DFT results

According to PBEsol on HSE06 geometries, Si on As's site next to a vacancy of As in zinc-blende GaAs (space group F-43m) (charge -1, spin 1/2, about C1 symmetry, nucleus: As with 4 Ga at 2.44 to 2.48 Å, 2.48 Å from the atom with the most spin) (remark: this charge is never the stable one; the isotropic part lacks core polarization; in a test radical the isotropic part was over 25% off the all-electron value) has an isotropic ⁷⁵As hyperfine coupling a of 105 MHz and an axial ⁷⁵As hyperfine coupling b (A∥ = a + 2b) of 15.9 MHz.